GGA-PBEsol gives trigonal Al9Cu2Ni2Ti2 (#156) (+3.38% [0001]/[11-20] shear strain) a N(E) within ~0.4 eV of EF of 0.472 states/eV per atom, an energy relative to the unstrained structure of 3.541 meV per atom and a shear stress component of 2.197 GPa. DFT-LDA predicts that monoclinic Sn8SSe4Te3 (#6) (cell parameters taken from Ge8SSe4Te3) has a N(E) within ~0.4 eV of EF of 0.138 states/eV per atom. LAK predicts that trigonal TaSi5C6 (#156) has a N(E) within ~0.4 eV of EF of 0.141 states/eV per atom. GGA-PBE predicts that monoclinic Nb3Hf3C5 (#8) ((100) plane strained biaxially by -3%, remaining dimensions unchanged) has a N(E) within ~0.4 eV of EF of 0.280 states/eV per atom, an energy relative to the unstrained structure of 41.68 meV per atom and an average in-plane normal stress (+ tensile, − compressive) of -18.42 GPa.